First-principles data

Calculations on Sr2N (distrontium nitride) [No. 166] with DFT-r2SCAN yield a net spin moment of 0.00 μB/atom.
With DFT-r2SCAN, we obtain for Sr4HfN4 [No. 2] a net spin moment of 0.00 μB/atom.
Calculations on BaLaGe6 [No. 187] with DFT-r2SCAN yield a net spin moment of 0.00 μB/atom.
Calculations on Cu5Ga2Al3O10 [No. 166] with DFT-r2SCAN yield a net spin moment of 0.00 μB/atom.
With r2SCAN+U, we obtain for MnF2 (manganous fluoride) [No. 29] a net spin moment of 0.00 μB/atom.
With DFT-r2SCAN, we obtain for LuYPd4Ag4 [No. 38] a net spin moment of 0.00 μB/atom.
With DFT-r2SCAN, we obtain for SrPd2Zn2 [I4/mmm] a net spin moment of 0.00 μB/atom.
Calculations on HfWC2 [No. 166] with DFT-r2SCAN yield a net spin moment of 0.00 μB/atom.